First-principles data

At the GGA-PBE level, monoclinic InN<sub>4</sub>Sc<sub>2</sub>Y (space group Cm) (remark: doubtful) shows an effective mass of electrons of 0.42 mₑ.